non-crystalline InGaZnO4 formed by cooling at 270 kelvin per picosecond, Zn atom (bonded to 4 O at 1.87 to 2.12 Å), defect-free, quenched sample 5 by HSE06 on r2SCAN geometries (remark: such values missed their lab check; a learned potential made the glass) -> ⁶⁷Zn quadrupole coupling constant (C_Q) 31.2 MHz